When Cs4PdNiAs4 [C2/m] is calculated with PET-OMat-S (machine-learned potential) (remark: without LO-TO splitting), the top optical phonon is 309 cm-1.
When TiTaC2 [R-3m] (fixed TiVC2 cell) is calculated with DFT-PBEsol, the calculated band gap is 0.0 eV.
When ZrTaNb4N6 [C2/m] (at 7.5 GPa) is calculated with DFT-PBEsol, the volume is 10 Å³/atom.
When CuBiH4 [R-3m] is calculated with DFT (r2SCAN), the calculated band gap is 0.0 eV.
We ran DFT-PBEsol on rhombohedral aluminum carbide (+3.6% isotropic strain within the (11-20) plane) (remark: doubtful) and found that its mean electron mass is 0.34 m_e.
When GeTi3C3Sn [Pm] is calculated with DFT-PBEsol (remark: doubtful), the density of states within about 0.2 eV of the Fermi level is 0.223 states/eV per atom.
When Y2PdInSn4 [P4/mmm] is calculated with DFT-PBEsol, the volume is 23 Å³/atom.
When Cr2S2O9 [Fdd2] is calculated with PBE+U, the largest spin moment on one atom is 1.250 μB.
When Nb6BiSb [Pm-3] (-0.5% isotropic strain within the (001) plane) is calculated with DFT-PBEsol, the calculated band gap is 0.0 eV.
When ZnSnGe2O7 [C2] is calculated with MACE-MPA-0 (machine-learned potential) (remark: without LO-TO splitting), the top optical phonon is 889 cm-1.
We ran DFT-PBEsol on Al2BP3 [P3m1] and found that its hole mass (harmonic mean over directions) is 0.340 m_e.
When VGeO4 [Cmmm] is calculated with DFT-PBE, the volume is 10 Å³/atom.